Calculated properties

Task: estimate the rev-vdW-DF2//r2SCAN+rVV10 result for the reaction Si-H* + SiMe3(NEt2) → Si-SiMe3* + HNEt2 (ligand exchange on a hydrogen-ended surface) on Si(100)-(2×1), with one H on each dimer atom (1.18 nm² cell) (remark: not checked against measurements).
Answer: binding energy before reaction (negative if bound) -0.56 eV, overall reaction energy, from separated reactants to separated products -0.01 eV, reaction energy ΔE, separated reactants → adsorbed products (before desorption) -0.33 eV and energy required to desorb the gaseous product 0.33 eV